{"compound": "I₆Pb₅S₂", "space_group": "C2/m, no. 12", "system": "2D form, 3-layer slab", "method": "HSE12s", "ionization potential [eV]": 6.35}
{"compound": "Al₂GaMn", "space_group": "P4₂/mnm, no. 136", "method": "vdW-DF2", "density of states within about 0.4 eV of the Fermi level [states/eV per atom]": 0.319, "spin polarisation near the Fermi level [%]": 35.03, "largest spin moment on one atom [μB]": 1.005}
{"compound": "Ca₃SrZn₂ (110)", "space_group": "P4/mmm, no. 123", "system": "film 10.5 angstroms in thickness", "method": "GGA-PBEsol", "surface energy [J/m²]": 0.58}
{"compound": "Mo₂NbTa (110)", "space_group": "P4/mmm, no. 123", "system": "film 6.8 angstroms in thickness", "method": "r2SCAN meta-GGA", "mean distance to the nearest neighbour [Å]": 2.748, "distance between the film's outermost nuclei [Å]": 4.494, "shortest distance between two atoms [Å]": 2.734}
{"compound": "MnCr₂S₄ (manganese thiochromite)", "space_group": "P-1, no. 2", "system": "neutral S vacancy (4-fold site), 28-site supercell", "method": "HISS", "calculated widest gap near the Fermi level [eV]": 0.998, "calculated gap between filled and empty levels [eV]": 0.998, "net spin moment of the cell [μB]": 0.000, "largest spin moment on one atom [μB]": 4.373}
{"compound": "MgZn2-type Ag₂K (10-10)", "system": "film 5.0 angstroms in thickness", "method": "r2SCAN meta-GGA", "surface energy [J/m²]": 0.33}
{"compound": "beta-tungsten diphosphide", "system": "Ag substitutional on W, 25% Ag doping", "method": "OFR2", "remark": "doubtful: the average over energy may be far from the value at the Fermi level itself, and can even change the other way", "density of states within about 0.4 eV of the Fermi level [states/eV per atom]": 0.276}
{"compound": "MnSb2", "space_group": "Pa-3", "system": "(001) surface, 9.7 Å film", "method": "SevenNet-0 (machine-learned potential)", "surface energy [J/m²]": 0.41}
{"compound": "Hf₆PSi₂ (10-10)", "space_group": "P-62m, no. 189", "system": "film 12.4 angstroms in thickness", "method": "SOGGA", "density of states within about 0.2 eV of the Fermi level [states/eV per atom]": 0.721}
{"compound": "VWN2", "space_group": "P3m1", "system": "neutral W vacancy (site 1 of 3), 48-atom cell", "method": "vdW-DF-C09", "density of states within about 0.4 eV of the Fermi level [states/eV per atom]": 0.390}
{"compound": "C₂GaNiV₄", "space_group": "P-6m2, no. 187", "system": "Al substitutional on Ga, sublattice concentration 1/4", "method": "r2SCAN meta-GGA", "lattice constant a [Å]": 2.879, "lattice constant c [Å]": 12.59, "mean distance from the doped site to its 12 nearest neighbours [Å]": 2.790, "change in volume per atom [%]": 0.062}
{"compound": "AlGa₇Se₄Te₄", "space_group": "P3m1, no. 156", "system": "Pb substitutional on Ga (site 5 of 7), sublattice concentration 1/21", "method": "r2SCAN+rVV10", "remark": "doubtful", "net spin moment of the cell [μB]": 0.250, "largest spin moment on one atom [μB]": 0.041}
{"compound": "CuNi₂S₆", "space_group": "C2/m, no. 12", "method": "rVV10", "density of states within about 0.4 eV of the Fermi level [states/eV per atom]": 0.583}
{"compound": "In3AsSb2", "space_group": "Cm", "system": "neutral As-on-Sb antisite (next to 5 In and 1 Sb), 24-atom cell", "method": "vdW-DF2", "density of states within about 0.4 eV of the Fermi level [states/eV per atom]": 0.369}
{"compound": "La2Ni3Pd2Au2", "space_group": "Fmm2", "method": "HSE06 hybrid DFT", "remark": "doubtful: the cell and its end members may not have kept one structure", "energy of mixing from La2Ni3Pd4 and La2Ni3Au4 in the Fmmm structure [meV/atom]": -23.51}
{"compound": "alpha-Bi₂O₅Se", "system": "neutral interstitial Xe atom, 32-atom supercell, referenced to the pure elements", "method": "PBEsol+D3", "remark": "doubtful: it includes the strain energy of another functional's geometry", "formation energy [eV]": 2.92}
{"compound": "CdFRaSb", "space_group": "P4/nmm, no. 129", "method": "HSE06 hybrid DFT", "calculated widest gap near the Fermi level [eV]": 0.749, "calculated gap between filled and empty levels [eV]": 0.749}
{"compound": "CdS₂Te₃Zn₄ (11-20)", "space_group": "R3m, no. 160", "system": "film 4.2 angstroms in thickness", "method": "DFT-LDA", "remark": "doubtful: it includes the strain energy of another functional's geometry", "surface energy [J/m²]": 0.34}
{"compound": "CuGaSiSe4", "space_group": "I-4", "system": "Cd substituting for Ga, 1 in 5", "method": "r2SCAN+SOC", "substitution energy [eV]": 0.83}
{"compound": "CuSc₄Te", "space_group": "P2₁/m, no. 11", "system": "P substitutional on Te, 25% P doping", "method": "r2SCAN meta-GGA", "lattice constant a [Å]": 5.678, "lattice constant b [Å]": 5.988, "lattice constant c [Å]": 7.973, "mean distance from the doped site to its 9 nearest neighbours [Å]": 2.891, "change in volume per atom [%]": -3.043}
{"compound": "Ba₂Cu₃O₆Sm", "space_group": "P4/mmm, no. 123", "method": "GGA-PBEsol", "lattice constant a [Å]": 3.838, "lattice constant c [Å]": 11.86, "expt.": "a = 3.884, c = 11.822 Å (tetragonal, oxygen-deficient)"}
{"compound": "SnGeO2", "space_group": "P4/nmm", "system": "neutral Sn interstitial, 32-atom cell", "method": "r2SCAN+rVV10", "largest shift of a host atom [Å]": 0.933}
{"compound": "LaScP2", "space_group": "R-3m", "system": "(10-10) surface, 11.5 Å film", "method": "r2SCAN meta-GGA", "density of states within about 0.2 eV of the Fermi level [states/eV per atom]": 0.459}
{"compound": "AcOSbSe₂", "space_group": "P4/nmm, no. 129", "system": "2D form, 1 ML", "method": "DFT-LDA", "remark": "doubtful: the gap is so narrow that the bands may be crossed or inverted", "calculated band gap [eV]": 0.05}
{"compound": "CoP₂U (100)", "space_group": "P4/nmm, no. 129", "system": "film 3.7 angstroms in thickness", "method": "BEEF-vdW", "remark": "doubtful: it includes the strain energy of another functional's geometry", "surface energy [J/m²]": 1.52}
{"compound": "YTl2InBr6", "space_group": "R3", "system": "Cd substituting for In, 1 in 4", "method": "DFT-LDA", "remark": "doubtful: it includes the strain energy of another functional's geometry", "substitution energy [eV]": 1.10}
{"compound": "Co2NiAl", "space_group": "R3m", "system": "(11-20) surface, 6.4 Å film", "method": "GGA-PBEsol", "net magnetic moment [μB per atom]": 0.80}
{"compound": "Al₅Mn₂", "space_group": "R-3m, no. 166", "system": "neutral Mn vacancy, 28-site supercell", "method": "r2SCAN meta-GGA", "density of states within about 0.4 eV of the Fermi level [states/eV per atom]": 0.380}
{"compound": "Cd₂Pr", "system": "film, in (10-10) orientation,, roughly 9 Å in thickness, outermost Cd sites occupied by Pb", "method": "GGA-PBEsol", "density of states within about 0.2 eV of the Fermi level [states/eV per atom]": 2.251, "spin polarisation near the Fermi level [%]": 83.12, "largest spin moment on one atom [μB]": 2.275}
{"compound": "NbV₅W₄ (110)", "space_group": "P4/mmm, no. 123", "system": "film 4.3 angstroms in thickness", "method": "HSE06 hybrid DFT", "calculated band gap [eV]": 0.00}
{"compound": "AlB5N6", "space_group": "P-62m", "method": "rVV10", "highest zone-centre vibration of the computed cell [cm⁻¹]": 1384}
{"compound": "MoNiSi (100)", "space_group": "Pnma, no. 62", "system": "film 8.9 angstroms in thickness", "method": "MVS", "work function [eV]": 4.92}